DFT results

Q: What does r²SCAN+D3(BJ) give for Rb substituting for Ba (site 3 of 3) in Ba4Ta2O9 (P63/m) (1 in 8) (remark: doubtful: it includes the strain energy of another functional's geometry)?
A: The substitution energy is 4.45 eV.

Q: What does HSE06 give for scandium-site zirconium (site 3 of 3) in monoclinic scandium indium gallium nitride Sc3In2GaN6 (Pm) (site fraction 1/12) (remark: doubtful: it includes the strain energy of another functional's geometry)?
A: The substitution energy is 0.89 eV.

Q: What does GGA-PBEsol give for scandium-site gold in wolframite-type scandium tantalate (site fraction 1/4)?
A: The substitution energy is 10.85 eV.

Q: What does BLYP give for nitrogen-site oxygen in rhombohedral ZrTiCN (R3m) (site fraction 1/7) (remark: doubtful: it includes the strain energy of another functional's geometry)?
A: The substitution energy is -1.90 eV.

Task: estimate the GGA-PBEsol result for copper-site cobalt in tetragonal CuAg2SiS4 (I-4) (site fraction 1/4).
Answer: substitution energy -0.04 eV

Task: estimate the LDA result for selenium-site tellurium (site 5 of 5) in trigonal Pt2HfSSe5 (P3m1) (site fraction 1/20) (remark: doubtful: it includes the strain energy of another functional's geometry).
Answer: substitution energy 0.88 eV

Task: estimate the GGA-PBEsol result for palladium-site silver (site 2 of 3) in hexagonal intermetallic PtPd5 (P-6m2) (site fraction 1/45).
Answer: substitution energy -0.02 eV

Q: What does HSE06 give for In substituting for Si (10-fold site) in Ta5Si3 (Fmmm) (1 in 12)?
A: The substitution energy is 2.01 eV.

Q: What does MS-B86bl give for germanium-site platinum in cubic hafnium cobalt germanide Hf4Co7Ge6 (Im-3m) (site fraction 1/12) (remark: doubtful: it includes the strain energy of another functional's geometry)?
A: The substitution energy is 0.61 eV.

Task: estimate the r²SCAN+D3(BJ) result for tellurium-site silver in hexagonal gallium telluride (site fraction 1/16).
Answer: substitution energy 2.57 eV

Task: estimate the PET-OMAD-S+D3(BJ) (machine-learned potential) result for C substituting for S in TiS2 (I41/amd) (1 in 16).
Answer: substitution energy 4.66 eV

Q: What does rev-vdW-DF2 give for titanium-site niobium in orthorhombic titanium monosilicide (TiSi) (Cmmm) (site fraction 1/16) (remark: doubtful: it includes the strain energy of another functional's geometry)?
A: The substitution energy is 0.45 eV.

Task: estimate the GGA-PBEsol result for selenium-site bromine in tetragonal Ga2CuAsSe2 (I-4m2) (site fraction 1/10).
Answer: substitution energy 0.85 eV

Q: What does r²SCAN give for N substituting for C (site 1 of 3) in Ge2Si3C3 (Pm) (1 in 12)?
A: The substitution energy is 0.44 eV.

Q: What does GGA-PBEsol give for niobium-site cadmium in A15 niobium-germanium (Pm-3n) (site fraction 1/24)?
A: The substitution energy is 0.85 eV.

Task: estimate the r²SCAN result for chromium-site manganese (site 1 of 2) in orthorhombic chrome carbide (Cr3C2) (Cmcm) (site fraction 1/18).
Answer: substitution energy 0.27 eV

Q: What does GGA-PBEsol give for silicon-site zinc (4-fold site) in rhombohedral iridium nickel silicide IrNiSi4 (R-3m) (site fraction 1/16)?
A: The substitution energy is 0.59 eV.

Task: estimate the BEEF-vdW result for platinum-site iron (next to 2 Mo, 6 Ni and 4 Pt) in orthorhombic intermetallic MoPt6Ni5 (Cmmm) (site fraction 1/18) (remark: doubtful: it includes the strain energy of another functional's geometry).
Answer: substitution energy 0.04 eV

Q: What does r²SCAN+rVV10 give for magnesium-site iridium in LiNbO3-type magnesium titanate (R3c) (site fraction 1/8) (remark: doubtful: it includes the strain energy of another functional's geometry)?
A: The substitution energy is 7.13 eV.

Task: estimate the vdW-DF2 result for gallium-site tin (4-fold site) in orthorhombic intermetallic La2Au4AgGa3 (C222) (site fraction 1/9) (remark: doubtful: it includes the strain energy of another functional's geometry).
Answer: substitution energy 0.04 eV

Q: What does AM05 give for tellurium-site iodine (site 2 of 4) in monoclinic Sb6S2Te7 (C2/m) (site fraction 1/21) (remark: doubtful: it includes the strain energy of another functional's geometry)?
A: The substitution energy is 0.26 eV.

Q: What does MACE-MPA-0 (machine-learned potential) give for gallium-site iron in monoclinic ordered In0.6Ga0.4Te (C2/m) (site fraction 1/6)?
A: The substitution energy is 1.06 eV.

Q: What does r²SCAN give for Bi substituting for In in MnCo2InN (P2/m) (1 in 6) (remark: not the ground state)?
A: The substitution energy is 1.66 eV.

Q: What does MACE-MPA-0+D3(BJ) (machine-learned potential) give for tellurium-site bismuth in tetragonal silver mercury indium telluride AgHg2InTe4 (I-42m) (site fraction 1/16)?
A: The substitution energy is 0.86 eV.

Q: What does r²SCAN+rVV10 give for cobalt-site aluminum in B2 GaCo (Pm-3m) (site fraction 1/16) (remark: doubtful: the cell isn't fully relaxed)?
A: The substitution energy is 0.45 eV.

Q: What does r²SCAN give for aluminum-site iron in tetragonal yttrium iridium aluminum silicide YIrAl4Si2 (P4/mmm) (site fraction 1/16)?
A: The substitution energy is 0.33 eV.

Task: estimate the r²SCAN+SOC result for gold-site antimony in monoclinic intermetallic TiAu4 (C2/m) (site fraction 1/24) (remark: doubtful: it includes the strain energy of another functional's geometry).
Answer: substitution energy 1.66 eV

Task: estimate the vdW-DF2 result for lanthanum-site calcium in tetragonal lanthanum ruthenium boride LaRu4B4 (P4_2/n) (site fraction 1/4).
Answer: substitution energy 0.72 eV

Task: estimate the HSE06 result for oxygen-site nitrogen in cubic yttrium silver palladium oxide YAgPd6O8 (Pm-3) (site fraction 1/16) (remark: doubtful: it includes the strain energy of another functional's geometry).
Answer: substitution energy 3.10 eV

Task: estimate the AM05 result for platinum-site copper in cubic intermetallic Nb6PtAg (Pm-3) (site fraction 1/4) (remark: doubtful: it includes the strain energy of another functional's geometry).
Answer: substitution energy 2.06 eV

Task: estimate the HSE06 result for indium-site rhodium in orthorhombic indium monosulfide (InS) (Pnnm) (site fraction 1/16).
Answer: substitution energy 1.15 eV

Task: estimate the r²SCAN+D3(BJ) result for S substituting for Br (site 1 of 3) in C6NH6Br3 (P21/m) (1 in 6).
Answer: substitution energy 1.27 eV